Calculated properties

compound	case	method	¹³C hyperfine A-tensor eigenvalue closest to zero [MHz]	principal ¹³C hyperfine coupling constant of intermediate magnitude [MHz]	¹³C hyperfine tensor eigenvalue with the largest absolute value [MHz]	part of the ¹³C hyperfine constant a_iso due to core-electron spin polarization [MHz]
diamond (C)	tin-vacancy complex (VC–SnC), charge 0, spin 1, about D3d symmetry, nucleus: C with 4 C at 1.51 to 1.55 Å, 1.51 Å from the atom with the most spin, mean of 6 alike	HSE06	-4.00	-5.18	-5.40	0.36